First-principles data

TASK run on N on O's site near the interface of amorphous Al2O3 on amorphous In3GaZn2O8, 6.9 Å into the amorphous In3GaZn2O8 from interface 1 (remark: one site in one model; shallow levels aren't counted; includes a wider rearrangement of the stack; a more oxidized form may be more stable) finished: most stable defect charge state with the Fermi energy at the amorphous In₃GaZn₂O₈ valence-band edge = 5 e, q at EF = E_CBM of amorphous In₃GaZn₂O₈ = -1 e
TASK run on O vacancy with added N near the amorphous HfO₂/amorphous In₃GaZn₂O₈ interface, at a depth of 0.5 Å in amorphous In₃GaZn₂O₈ from interface 2 (remark: one site in one model; shallow levels aren't counted; the defect moves or rebonds away from this site; includes a wider rearrangement of the stack; a more oxidized form may be more stable) finished: most stable defect charge state with the Fermi energy at the amorphous In₃GaZn₂O₈ valence-band edge = 5 e